Computed values

Compound, Symmetry, Case, Method, Remark, Result
3C-silicon carbide, -, "Cr substitutional on Si (CrSi), net charge +2 e", HSE, "from a small supercell, whose images affect the defect strongly", on-site force constant of Cr (in any direction) 31.0 eV/Å²
indium gallium zinc oxide, R3m, "Cr substitutional on Zn (CrZn), ordered model, q = +2, spin moment 2 μB", HSE, its small supercell probably lowers the symmetry, on-site force constant of Cr (softest direction) 19.8 eV/Å²; on-site force constant of Cr (intermediate direction) 36.1 eV/Å²; on-site force constant of Cr (stiffest direction) 36.1 eV/Å²